DFT results

orthorhombic Y2PBrCl2 [Pmmm, No. 47] by DFT-r2SCAN (remark: doubtful: it includes the strain energy of another functional's geometry) -> ΔE_mix vs. P4/mmm Y2PCl3 and P4/mmm Y2PBr3 1.403 meV/atom
Sn2Ge3Se2Te3 [Cm], (010) surface, 4.2 Å film by DFT-PBEsol -> E_vac − E_CBM 3.94 eV
tetragonal ordered Hf0.75Zr0.25N [I4/mmm, No. 139], neutral nitrogen monovacancy (next to 4 Hf and 2 Zr), supercell of 32 atoms by DFT-PBE -> density of states within about 0.4 eV of the Fermi energy 0.321 states/eV per atom
(11-20) rhombohedral zinc tin nitride surface [R3m, No. 160], 3.4-Å-thick slab by DFT (LDA) -> E_vac − E_CBM 4.60 eV